Calculated properties

compound & space group & case & functional & result \\
\hline
BeB2S4 & Pc & - & r2SCAN & r2SCAN Boltzmann-transport lattice thermal conductivity κl along the best-conducting direction at 300 K 49.29 W m⁻¹ K⁻¹ \\
RbMoSbO6 & P41 & temperature: 300 & r2SCAN & r2SCAN Boltzmann-transport lattice thermal conductivity κl along the best-conducting direction at 300 K 1.61 W m⁻¹ K⁻¹; average lattice thermal conductivity κL at 300 K without isotope scattering (Boltzmann transport equation, r2SCAN) 1.48 W m⁻¹ K⁻¹; 4ph scattering rate Γ_4ph normalised by the total rate for heat-carrying modes at 300 K (BTE with r2SCAN force constants) 10.0 %; κ-weighted median phonon MFP (r2SCAN, BTE, 300 K) 3.1 nm; r2SCAN phonon thermal conductivity in the a direction at 300 K from Boltzmann transport theory 1.36 W m⁻¹ K⁻¹; lattice contribution to the thermal conductivity along b at 300 K (Boltzmann transport, r2SCAN meta-GGA) 1.36 W m⁻¹ K⁻¹ \\